DFT results

single Rh adatom on a free-standing pristine hexagonal SiO$_2$ bilayer by HSE06+rVV10 on r2SCAN+rVV10 geometries (remark: not checked against measurements) -> through-sheet diffusion barrier from where the atom lands 0.21 eV, barrier to cross the sheet from its most stable binding site 0.30 eV